| Compound | Symmetry | Functional | Result |
|---|---|---|---|
| trigonal LiCaCrF₆ | P-31c | r2SCAN+U | elastic constant (C11) 112 GPa; elastic constant (C12) 47.0 GPa; elastic constant (C13) 54.7 GPa; elastic constant (C33) 99.4 GPa; elastic constant (C44) 49.2 GPa; elastic constant (C15) 15.4 GPa |
| monoclinic C₅H₄AgN₂O₆Re | P2₁/c | r2SCAN+rVV10 | elastic constant (C46) 2.0 GPa |
| monoclinic CsRbSiTe₃ | C2/m | r2SCAN+rVV10 | elastic constant (C44) 2.6 GPa; elastic constant (C55) 9.1 GPa; elastic constant (C66) 1.7 GPa; elastic constant (C15) 6.3 GPa; elastic constant (C25) -0.3 GPa; elastic constant (C35) -2.4 GPa |
| tetragonal Ca₂La₂Rh | P4/mmm | r²SCAN | elastic constant (C11) 71.1 GPa; elastic constant (C12) 23.2 GPa; elastic constant (C13) 19.1 GPa; elastic constant (C33) 53.2 GPa; elastic constant (C44) 13.7 GPa; elastic constant (C66) 16.8 GPa |